DFT results

Compound, Space group, System, Method, Remark, Result
the CsCl-type RhAl(110) / 7 atomic planes of N-terminated rock-salt TaN(111) / CsCl-type RhAl(110) junction, -, "listed from the bottom up, matched at 8:12:8 surface cells, strained by up to 2.9%, each crystal's close-packed rows turned from the last one's by 7° then 7°", LAK + Landauer transport, the same calculation in r2SCAN missed its lab check on sharp joins of pure metals; an idealized interface; a layer is distorted or partly rebuilt, RA 17.2 fΩ m²; R̄ 86.9 %; Landauer–Büttiker conductance per unit area 0.05048 ×10¹⁵ S/m²
Mo3Si, Pm-3n, O bound to the Si vacancy, r2SCAN+rVV10 on rescaled r2SCAN geometries, not checked against measurements, log₁₀ cv for 50% O trapping at 100 °C (cv in vacancies per host atom) -31.3; log₁₀ cv for 50% O trapping at 400 °C (cv in vacancies per host atom) -17.6; log₁₀ cv for 50% O trapping at 800 °C (cv in vacancies per host atom) -11.3
the reaction WOF4* + AlH3* → AlH3F* + WOF3* on W(110), -, -, rev-vdW-DF2, this method puts whole depositions too far uphill, ΔE_rxn (species adsorbed separately) -1.72 eV
the gas-phase reaction Ga(NiPr2)3 → Ga(NHiPr)(NiPr2)2 + propene, -, -, transition-state theory on ωB97M(2)//PBE0-D3(BJ), not checked against measurements, log10 k∞ (s⁻¹) at 200 °C -16.9; log10 k∞ (s⁻¹) at 300 °C -11.6; log10 k∞ (s⁻¹) at 400 °C -7.9
Pca2₁ ZrO2 with 25% Ce on the cation sites, -, "zero stress, one Zr24Ce8O64 special quasirandom structure (SQS)", HSE06 hybrid DFT, not checked against measurements; the polar phase is strongly distorted, mean electronic dielectric constant 4.91
antiperovskite TlCa3N, -, r2SCAN-optimized geometry, LAK, -, areal ballistic conductance for transport normal to the (001) plane 0.331 ×10¹⁵ S/m²; areal ballistic conductance for transport normal to the (110) plane 0.430 ×10¹⁵ S/m²; areal ballistic conductance for transport normal to the (111) plane 0.496 ×10¹⁵ S/m²
reaction TaOCl3(g) + e⁻ → TaOCl2⁺(g) + Cl(g) + 2e⁻, -, -, CCSD(T)//ωB97X-D3(BJ), not checked against measurements, minimum energy thermochemically required for the reaction at 0 K 13.51 eV
hydrogen interstitial (H_i) in a-In-Ga-Zn-O with In:Ga:Zn = 4:1:1, -, "charge: -1, H–Zn bond: 1.66 Å, H–In bond: 2.07 Å, nearest O to H: 2.55 Å", r2SCAN meta-GGA, a learned potential made the glass; this method's wavenumbers just missed their lab check, wavenumber of the stiffest harmonic H mode 1417 cm^-1; Bader charge of H -0.45 e
dissociation of adsorbed SiBr2Cl2 into SiBr2Cl* and Cl* on Si-terminated t-WSi2(112) (tetragonal), -, -, r2SCAN+rVV10//rev-vdW-DF2, not checked against measurements, ΔE_rxn (species adsorbed separately) -1.71 eV
dissociation step *CH2CO → *CH2 + *CO on the (211) facet of Rh, -, -, optB88-vdW//rev-vdW-DF2, the same calculation in rev-vdW-DF2 missed its lab check, activation energy from the adsorbed reactant 0.29 eV; energy of the activated complex relative to the reactant in the gas phase -1.70 eV
Fe, Im-3m, "cleavage fracture on a (110) plane decorated with Ni_Fe substitutional defects, 4.55 Ni atoms/nm² (1 per 4 primitive surface cells), charge-neutral supercell, cleaved between atomic layers 1.97 Å apart", GGA-PBEsol, -, largest site magnetic moment with the two halves pulled rigidly apart by 2.2 Å 2.72 μB; maximum local magnetic moment at large rigid separation 2.70 μB
bare (001) face of TiSi2 in the C54 structure (Strukturbericht notation), -, "reaction EtOH → C2H5O* + H* (by C-H scission, with further changes of bonds; EtOH = ethanol), supercell area of 1.57 nm²", r2SCAN+rVV10, not checked against measurements; other bonds change too; the slab has a lower form, "reaction energy with the products still adsorbed, referenced to the separated reactants -0.27 eV"
"the first intermediate in the aqueous cleavage of the Sn-O bond of Sn(OH)3-OIn(OH)2(H2O) (a cluster model of an oxide of In, Ga, Zn or Sn, such as IGZO or ITO) by H2O2 (keeping its O-O bond)", -, "3 further explicit waters, etchant at 1 mol/L, a path on which the metal first binds the new group; at this point: with the bond whole and a new group other than water on the metal", B3LYP-D4/C-PCM, -, Sn–O(leaving group) distance 2.135 angstrom
W(NtBu)2(NMe2)2 adsorbed on α-quartz SiO2(0001) with 9.7 geminal silanols per nm², -, "molecular adsorption, coverage 0.70 nm⁻²", HSE06-D3//r2SCAN+rVV10, "the same calculation in r2SCAN+rVV10 missed its lab check; at best metastable, as a reacted form is lower in r2SCAN+rVV10", "adsorption energy, negative when adsorption is favourable -0.86 eV"
gas-phase dissociation CoEt(CO)3⁻ (rearranged) → Co(CO)3⁻ + C2H5, -, -, ωB97M-V//ωB97X-D3(BJ), not checked against measurements; the double hybrid and the other functionals disagree, dissociation energy at 0 K 1.62 eV
gas-phase reaction P(iBu)3 → P(iBu)2 + iBu, -, -, a collision-limit estimate on CCSD(T)//PBE0-D3(BJ), not checked against measurements, "maximum possible log10 k∞ at 200 °C, k∞ in s⁻¹ -11.5; maximum possible log10 k∞ at 300 °C, k∞ in s⁻¹ -5.7; maximum possible log10 k∞ at 400 °C, k∞ in s⁻¹ -1.6"
elementary step TaHBr4* + * → TaBr4* + H* on Al3Ta(110) with Al termination, -, -, r2SCAN+rVV10//rev-vdW-DF2, the same calculation in rev-vdW-DF2 missed its lab check, activation energy from the adsorbed reactant 0.52 eV
P-4m2 Si3Ge with 2.5×10²⁰ Ga atoms/cm³ occupying 2.08% of the Ge positions, -, "ordered alloy, neutral dopants in a periodic supercell, undoped r2SCAN lattice parameters, without SOC", TASK on r2SCAN geometries, the same calculation in HSE06 missed its lab check, computed doping-induced band gap change between the host-like band edges -0.037 eV
"Si2H6* → SiH3SiH2* + H* step on the Si-terminated RhSi(011) slab (MnP prototype, axes b < a < c)", -, -, harmonic transition-state theory on r2SCAN+rVV10//rev-vdW-DF2, "the same calculation in rev-vdW-DF2 missed its lab check on barriers; no saddle, as the path falls straight to the products", log10 of the forward rate constant in s⁻¹ at 200 °C 11.6; log10 of the forward rate constant in s⁻¹ at 300 °C 11.9; log10 of the forward rate constant in s⁻¹ at 400 °C 12.1; log10 of the fraction of gas-phase collisions with the surface that lead to reaction at 300 °C 0.0
wurtzite ZnO, P63mc, Pd on Zn's site, DD-RSH-CAM, less sure for a partly filled d or f shell; the host's gap may be too wide, (+1/0) CTL above the VBM 2.07 eV; (+1/0) CTL below the CBM 1.87 eV; (0/-1) CTL above the VBM 3.64 eV; (0/-1) CTL below the CBM 0.30 eV
amorphous In-Ga mixed oxide with a molar In-to-Ga ratio of 2:1, -, "O atom (bonded to 3 In and 1 Ga at 1.83 to 2.60 Å) (the lower in coupling of 2 such), pristine, quenched model 2", LAK on r2SCAN geometries, such values missed their lab check; a learned potential made the glass, ¹⁷O quadrupolar coupling constant C_Q -3.72 MHz
diffusion of the Co vacancy along the Σ3 (112)[1-10] symmetric tilt grain boundary in fluorite CoSi2, -, -, RPBE, not checked against measurements, "migration energy along [1-10] 1.45 eV; migration energy along [11-1] 3.20 eV; minimum migration barrier over directions, relative to the bulk value -0.87 eV; migration barrier in the easiest direction minus the bulk's, plus the segregation energy -1.58 eV"
aqueous cleavage of the Ge-N bond of Ge(OH)3-NHGeH3 (a cluster model of germanium oxynitride) by F⁻, -, "3 extra explicit H2O, [etchant] = 1 M, associative pathway", ωB97M-V/C-PCM//B3LYP-D4, "this method missed its lab check; in ωB97M-V/SMD it lies below a neighboring minimum, so is no barrier from that side", free energy of the H-transfer transition state TS3 relative to the isolated reactants at 25 °C 40.9 kJ/mol
a shorted capacitor of polar (Pca21) Hf0.5Zr0.5O2 (111) between Ru(0001) electrodes, -, "6 cation planes thick, ordered alloy, hcp Ru strained to fit the film, abrupt single-domain model, polarization counted from cubic fluorite, polarized from bottom to top, with one O vacancy just above cation plane 5 from the bottom (by its place in the cubic fluorite), on a site that is fourfold in the bulk, one per 45 Å², neutral cell", r2SCAN+rVV10, not checked against measurements, "formation energy of a vacancy with respect to O2 at 0 K, without correction 6.13 eV; Bader electron transfer from the defect to the bottom electrode atoms 0.12; net electrons gained by the top electrode's host atoms from the defect (QTAIM) 0.43"
gaseous Sb(OEt)2, -, name: diethoxoantimony, ωB97X-D3(BJ), -, Hirshfeld charge of the antimony atom 0.40 e; Hirshfeld charge on each ethoxo ligand -0.20 e; Hirshfeld spin population ρ_spin(Sb) 0.83; Hirshfeld spin population on each ethoxo ligand 0.08
adsorbed cyclo[C(CH2CH3)(SiCl)CHCHCHCH] on the Ni-terminated δ-Ni2Si(100) surface (axes b < a < c), -, -, optB88-vdW//rev-vdW-DF2, the same calculation in rev-vdW-DF2 missed its lab check, "formation energy (gas-phase reference states: CH4, SiH4, HCl, H2) 3.98 eV"
bare Mo(110), -, "Si atom (bonded to 3 H, and to 3 Mo of the surface) of intact adsorbed Si2H6, coverage 0.89 per nm²", r2SCAN ΔSCF on r2SCAN+rVV10 geometries, "not checked against measurements; partly dissociated, with a bond stretched by over 18%; at best metastable, as a reacted form is lower", "chemical shift of the silicon 2p3/2 binding energy relative to Si with 3 H and one Si as neighbours in Si2H6 vapour after adding the work function of the surface without adsorbate -2.09 eV; Si 2p3/2 XPS shift, initial-state part (ref. Si bonded to 3 H and 1 Si in Si2H6 gas, Φ of adsorbate-free surface added) 1.07 eV; final-state effect on the silicon 2p3/2 core-level shift from silicon bonded to 3 H and another Si in an isolated Si2H6 molecule after vacuum-level alignment with the adsorbate-free surface's work function -3.16 eV"
wurtzite Al0.67Sc0.33N doped with 4.17% B on the cation sites, -, "zero stress, one Al30Sc16B2N48 SQS supercell, best unconstrained minimum-energy path found for switching 48 f.u.", DFT-LDA, not checked against measurements, energy barrier for polarization reversal 52.4 meV per formula unit
organosilicate glass (SiCOH) with CH2 as a quarter of its bridges (modelled as Si32C16O48H32), -, "one HCl molecule, at one cell's lowest site, centred 2.56 Å from the nearest atom of the undisturbed glass, closest contact H to O 1.74 Å, at rest", r2SCAN+rVV10, the glass is a bond-switching model, rigid-host harmonic ω_max of the guest 2480 cm^-1; 2nd highest harmonic normal-mode frequency of the gas species with the glass network fixed 600 cm^-1; 3rd highest harmonic normal-mode frequency of the gas species with the glass network fixed 480 cm^-1; 4th highest harmonic normal-mode frequency of the gas species with the glass network fixed 130 cm^-1; 5th highest harmonic normal-mode frequency of the gas species with the glass network fixed 60 cm^-1; 6th highest harmonic normal-mode frequency of the gas species with the glass network fixed 30 cm^-1
Cl⁺ fragment ion production via e⁻ + FeCl(CO)3 → Fe(CO)3 + Cl⁺ + 2e⁻ in the gas phase, -, -, B2GP-PLYP-D3(BJ)//ωB97X-D3(BJ), not checked against measurements; a ground state's spin is unsure; spin-contaminated, minimum energy thermochemically required for the reaction at 0 K 16.44 eV
gaseous GeEtCl3⁺, -, "doublet, cation of: trichloro(ethyl)germane", ωB97X-D3(BJ), -, Ge–C interatomic distance (central atom to ligand) 2.249 angstrom; Ge–Cl interatomic distance (central atom to ligand) 2.074 angstrom; smallest ∠(C–Ge–Cl) 101 degrees; largest C–Ge–Cl bond angle 102 degrees; bond angle ∠(Cl–Ge–Cl) 116 degrees
hexagonal ZnO (P63mc) with Al substituting for 2.78% of the Zn atoms (1.2×10²¹ cm⁻³), -, "periodic charge-neutral doping, pristine r2SCAN lattice constants, SOC not included", r2SCAN meta-GGA, not checked against measurements, "EF − EC (rigid-band approximation, undoped host at the same electron concentration) 1.216 eV; rigid-band density of states at the Fermi level of the undoped host at the same electron concentration 2e+21 per eV per cm³"